wolframite InTaO4
functional: r2SCAN+rVV10
electron DOS mass: 2.02 m_e
hole density-of-states effective mass: 4.19 m_e
minimum energy separation to the next conduction band for states near the CBM: 0.12 eV
electron effective mass in the lightest direction: 0.72 m_e
maximum directional electron effective mass: 2.64 m_e
magnitude of the exchange splitting of the conduction band edge: 0.00 eV

Ga4SnS4 in Pa-3, cubic
functional: DFT-r2SCAN
electron DOS mass: 0.26 m_e
hole density-of-states effective mass: 2.31 m_e
minimum energy separation to the next conduction band for states near the CBM: 0.19 eV
electron effective mass in the lightest direction: 0.28 m_e
maximum directional electron effective mass: 0.28 m_e
magnitude of the exchange splitting of the conduction band edge: 0.00 eV

Ho6OsO12 in R-3, rhombohedral
functional: r2SCAN+rVV10
electron DOS mass: 3.94 m_e
hole density-of-states effective mass: 4.09 m_e
minimum energy separation to the next conduction band for states near the CBM: 3.94 eV
electron effective mass in the lightest direction: 4.43 m_e
maximum directional electron effective mass: 5.65 m_e
magnitude of the exchange splitting of the conduction band edge: 0.61 eV

MgCdZn2Se4 in I-42m
functional: r2SCAN+rVV10, without spin-orbit coupling, at 300 K
electron DOS mass: 0.15 m_e
hole density-of-states effective mass: 1.87 m_e